DFT results

BaNa$_9$ (11$\bar{2}$0) in P$\bar{6}$m2, 7.8 Å film / PBE / workfunction 2.62 eV
CoPtCu (11$\bar{2}$0) in P3m1, 6.6 Å film / PBEsol / workfunction 4.84 eV
black As, two-dimensional structure, 3 layers / PBE+D3(BJ) / workfunction 4.24 eV [observed: As (R-3m): work function 4.79 eV (photoelectric)]
HfSi (10$\bar{1}$0) in P6$_3$/mmc, 13.0 Å film / PBEsol / workfunction 4.55 eV
Al2Cu, (110) film, about 12 Å thick, with Pt for the outermost Al / MS2 / workfunction 4.82 eV
InAlCO (11$\bar{2}$0) in P3m1, 8.5 Å film / PBE+D3(BJ) / workfunction 4.32 eV
W2MoSi6 in C222, (001) surface, 6.6 Å film / PBE / workfunction 4.28 eV
MnSe$_2$, (001) slab, about 9 Å thick, with Te for the outermost Se / PBEsol / workfunction 4.59 eV
TaMoN$_2$, (10$\bar{1}$0) slab, about 8 Å thick, with As for the outermost N / PBEsol / workfunction 4.85 eV
Mn$_2$IrCoGe$_2$ (11$\bar{2}$0) in P$\bar{6}$m2, 6.2 Å film / PBEsol / workfunction 4.79 eV
Lu$_3$Pt$_2$NiBi$_3$ (010) in Imm2, 20.6 Å film / PBE / workfunction 3.64 eV
tetragonal WSi2 in I4/mmm, (001) surface, 3.9 Å film / PBEsol / workfunction 4.51 eV [observed: WSi2 (I4/mmm): work function 4.62 eV]
ThGe$_2$, (001) slab, about 10 Å thick, with Hf for the outermost Th / LDA / workfunction 4.45 eV
YSc$_4$N$_5$ (100) in C2/m, 4.7 Å film / revPBE / workfunction 3.10 eV
ordered Ga$_{0.6}$Al$_{0.4}$Sb (11$\bar{2}$0) in R3m, 6.5 Å film / PBE (remark: doubtful) / workfunction 4.71 eV
rutile VO2 in P42/mnm, (100) surface, 9.1 Å film / LDA / workfunction 5.99 eV [observed: VO2 (P21/c): work function 4.81 eV]
ZrN, (10$\bar{1}$0) slab, about 8 Å thick / vdW-DF-C09 / workfunction 2.73 eV
NiSi, (100) slab, about 8 Å thick / PBEsol / workfunction 4.88 eV
O'3-NaNiO$_2$ (100) in C2/m, 10.1 Å film / PBEsol / workfunction 5.18 eV
PdPtTe2 in P21/m, (010) surface, 8.0 Å film / PBEsol / workfunction 4.64 eV
WC-type MoP (11$\bar{2}$0), 9.6 Å film / PBEsol / workfunction 4.63 eV
IrNi2Au in Pmmm, (110) surface, 8.7 Å film / PBE / workfunction 5.22 eV
SnWS$_4$, two-dimensional structure / HSE06 (remark: doubtful: this k-mesh is coarse for a metal) / workfunction 6.07 eV
PdAuSn8 in C222, (010) surface, 5.8 Å film / vdW-DF-cx / workfunction 4.11 eV